Calculated properties

A (0 2 1) slab of monoclinic GdNi2B2 in C2/c was studied in r²SCAN, where its surface formation energy equals 1.86 J/m2.
Within r²SCAN, a (1 1 0) slab of chalcopyrite CaGeN2 is found to have a surface formation energy of 1.47 J/m2.
A (0 0 1) slab of orthorhombic KTlSe3 in Cmc21 was studied in r²SCAN, where its surface formation energy equals 0.20 J/m2.
A (1 0 1) slab of rutile cobalt difluoride was studied in r²SCAN, where its surface formation energy equals 0.70 J/m2.
Within r²SCAN, the (100) surface of ullmannite-type PdSbS in P213 is found to have a surface formation energy of 0.49 J/m2.
A (1 1 0) slab of tetragonal ZnIn2SnP4 in I-42m was studied in r2SCAN+rVV10, where its surface formation energy equals 0.90 J/m2.
Within r²SCAN, a (1 0 -1) slab of monoclinic MgPt2Si2 in C2/m is found to have a surface formation energy of 1.24 J/m2.
A (1 1 -3) slab of cryolite-type sodium hexahydroaluminate was studied in r²SCAN (remark: perhaps lowered by a distortion), where its surface formation energy equals 0.48 J/m2.